Simulation summary

formula  space group  system  theory  result
AlB₂N₃  P6₃mc  under 4 GPa pressure  DD-r2SCANH  theoretical direct gap Eg,dir 7.439 eV
HfPt₂Ni  P4/mmm  -  optB88-vdW  formation energy from the elements -1.0 eV per atom